First-principles data

Q: What does rev-vdW-DF2 give for layer of Si adatoms on the (211) surface of Ir (1.09 nm² cell)?
A: The work function of the adsorbate-covered surface at 12.8 per nm² is 4.77 eV and the average Bader charge per adsorbate at a coverage of 12.8 nm⁻² is 0.66 e.

Task: estimate the HSE06 on r²SCAN+rVV10 geometries result for an α-In2Se3-type monolayer of Ga2Se3 in its polar form (the polar form is taken with its fourfold metal below and sixfold above, in an applied vertical field D/ε0, positive upward, atoms held fixed) (remark: not checked against measurements).
Answer: calculated energy band gap for an external field strength of -2 V/nm 1.926 eV, calculated energy band gap for an external field strength of 0 V/nm 1.862 eV and calculated energy band gap for an external field strength of 2 V/nm 1.794 eV

Q: What does ωB97M-V//ωB97X-D3(BJ) give for gaseous AlMe2(OMe2) (name: (dimethyl ether)dimethylaluminium) (remark: not checked against measurements)?
A: The ionization energy (adiabatic) is 4.50 eV.

Q: What does HSE06 on r²SCAN+rVV10 geometries give for P42/nmc tetragonal Hf0.5Zr0.5O2, Sc on 6.25% of cation sites, compensating O vacancies on 1.56% of O sites (clamped to the polar phase's (001) plane at -1% biaxial strain, in its own lowest orientation, one quasi-random Hf15Zr15Sc2O63 cell) (remark: not checked against measurements)?
A: The calculated Eg (counting any defect levels) is 5.63 eV.

Task: estimate the DFT (PBEsol) result for the RuAl(110)-supported Ru_5 cluster (bare support) (lowest form found, unreacted with the surface) (remark: the same calculation in r2SCAN+rVV10 missed its lab check).
Answer: −E_form per atom of the adsorbed cluster, relative to isolated adatoms (positive = stable) 0.46 eV, reaction energy for cluster(N) → cluster(N−1) + isolated adatom, all adsorbed 0.52 eV, formation energy per metal atom (reference: bulk metal) 1.18 eV, per-atom atomization energy of the supported cluster, to free atoms and the bare surface 6.58 eV and ΔE of fission into supported clusters of size 3 and 2 1.22 eV

Q: What does r²SCAN + Kubo-Greenwood on PBEsol geometries give for randomly placed Si vacancies in IrSi (Pnma) (12.0 per 100 lattice sites, or 24% of the Si sites, atoms at rest, averaged over directions) (remark: not checked against measurements; part may come from the host's own distortion; a cell changed shape, which a film might not allow)?
A: The ρ_res is 189 micro-ohm cm and the residual resistivity per unit defect concentration is 16 μΩ cm per % of sites.

Task: estimate the HSE06 on r²SCAN geometries result for an O atom (bonded to 1 In, 1 Ga and 1 Zn; 1.64 Å from the defect) at interstitial H (charge +1; as a hydroxyl; nearest metals Ga at 2.4 Å, In at 2.5 Å, Zn at 2.6 Å, In at 2.6 Å and Zn at 3.0 Å) in amorphous phase of In-Ga-Zn-O with 2:1:1 cation stoichiometry (remark: such values missed their lab check; a learned potential made the glass).
Answer: ¹⁷O QCC (C_Q) -3.62 MHz

Task: estimate the r2SCAN meta-GGA result for O vacancy in the vicinity of the a-InGaZnO4/a-Al2O3 interface (0.7 Å into the amorphous InGaZnO4 from interface 2) (remark: one site in one model; one charge is only metastable; a lower structure may be missing; the same calculation in HSE06 missed its lab check).
Answer: (+2/+1) charge transition level above the VBM of amorphous InGaZnO4 3.18 eV

Task: estimate the DFT (PBEsol) result for Ba2TiO4 (Ruddlesden-Popper) ((001) film at +2% biaxial strain, space group Cmcm, the ideal Ruddlesden-Popper cell's axes a ≤ b, single domain at 0 K and fixed strain) (remark: the same calculation in r2SCAN+rVV10 missed its lab check).
Answer: smallest eigenvalue of the static dielectric tensor 19.2, middle principal value of the diagonalised static permittivity tensor 30.9 and maximum principal static relative permittivity 52.5

Task: estimate the B2GP-PLYP-D3(BJ)//ωB97X-D3(BJ) result for gaseous Re(OH)2 (name: dihydroxorhenium) (remark: not checked against measurements).
Answer: VDE (anion) 1.66 eV

Task: estimate the rev-vdW-DF2 result for the surface reaction SiH2CH3(a) → CH3(a) + SiH2(a) over Si-terminated PtSi(011) (axes b < a < c) (remark: this method missed its lab check).
Answer: Ea from the adsorbed reactant 1.17 eV

Q: What does PBE0-D3(BJ)/SMD//B3LYP-D4 give for the breaking of the Ga-N bond in a cluster model of GaN, GaCl2(H2O)-NH2, on reaction with OH⁻ in the aqueous phase (3 further explicit waters, etchant at 1 mol/L, hydrolysis) (remark: this method missed its lab check; includes the metal's uptake of water; the metal may hold too few waters)?
A: The ΔG(separated reactants → reactant complex) at 25 °C is -22.3 kJ/mol, the ΔG(separated reactants → TS) at 25 °C for Ga–N rupture is 3.0 kJ/mol and the ΔG(separated reactants → product complex) at 25 °C is -17.0 kJ/mol.